{"compound": "2H-WS2", "space_group": "P63/mmc", "system": "Sn on W's site", "method": "HSE", "nearest-neighbour distance d_NN of Sn (neighbour: S), charge 0 [Å]": 2.49, "Sn dopant offset from the lattice site at q = 0 [Å]": 0.07, "nearest-neighbour distance d_NN of Sn (neighbour: S), charge -1 [Å]": 2.49, "Sn dopant offset from the lattice site at q = -1 [Å]": 0.07, "nearest-neighbour distance d_NN of Sn (neighbour: S), charge -2 [Å]": 2.49, "Sn dopant offset from the lattice site at q = -2 [Å]": 0.03}
{"compound": "2H-molybdenum disulphide", "system": "Sn substitutional on Mo", "method": "r²SCAN+rVV10", "nearest-neighbour distance d_NN of Sn (neighbour: S), charge -1 [Å]": 2.50, "Sn dopant offset from the lattice site at q = -1 [Å]": 0.06, "nearest-neighbour distance d_NN of Sn (neighbour: S), charge -2 [Å]": 2.50, "Sn dopant offset from the lattice site at q = -2 [Å]": 0.03}